Computed values

Task: estimate the HSE06 result for In on Hf's site next to Lu on Hf's site in monoclinic HfO2 (space group P21/c) (charge -1, spin 1/2, about C1 symmetry, nucleus: In with 7 O at 2.11 to 2.38 Å, part of the defect, 2.28 Å from the atom with the most spin) (remark: this charge is never the stable one; the isotropic part lacks core polarization).
Answer: principal ¹¹⁵In hyperfine value (smallest in size) -53.1 MHz, principal ¹¹⁵In hyperfine value (middle in size) -54.5 MHz and principal ¹¹⁵In hyperfine value (largest in size) -57.3 MHz

Task: estimate the r2SCAN result for an O atom (bonded to 3 Ga; 3.57 Å from the defect) at interstitial H (charge -1; as a hydroxyl; nearest metals Zn at 2.4 Å, Zn at 2.5 Å, Ga at 2.6 Å, Zn at 2.7 Å and Ga at 2.9 Å) in amorphous ternary oxide containing gallium and zinc in a mole ratio of 1 to 1 (remark: such values missed their lab check; a learned potential made the glass; metals trap two of the electrons).
Answer: quadrupole coupling C_Q of ¹⁷O 5.61 MHz and field-gradient asymmetry η 0.53

Q: What does r2SCAN give for an O atom (bonded to 4 In; 2.96 Å from the defect) at an O vacancy holding two H (charge +2; as one H on metal and a hydroxyl; the missing O was bonded to 1 In and 2 Ga; nearest metals Ga at 2.0 Å, Ga at 2.1 Å, In at 2.4 Å, In at 3.0 Å and Ga at 3.7 Å) in amorphous ternary oxide containing indium and gallium in a mole ratio of 2 to 1 (remark: such values missed their lab check; a learned potential made the glass)?
A: The quadrupole coupling C_Q of ¹⁷O is 2.04 MHz and the field-gradient asymmetry η is 0.40.

Q: What does LAK with a full core hole on r2SCAN geometries give for an O atom (neighbours Ga at 1.94 Å (which has 5 O), Zn at 1.99 Å (4 O), In at 2.15 Å (6 O)) in amorphous indium gallium zinc oxide with an atomic ratio of In:Ga:Zn = 2:3:1 (undefected host, quenched structure no. 5, broadening width 1 eV, energies corrected to reproduce the experimental peak in ZnO) (remark: not checked against measurements; a learned potential made the glass)?
A: The peak cross-section of the O K-edge absorption (1st of 2 peaks) is 0.86 Mb and the peak cross-section of the O K-edge absorption (2nd of 2 peaks) is 0.73 Mb.